DFT results

PET-OMat-S (machine-learned potential) predicts that Y5PtZn4 [P4/mmm] has an enthalpy of formation of -0.55 eV atom⁻¹.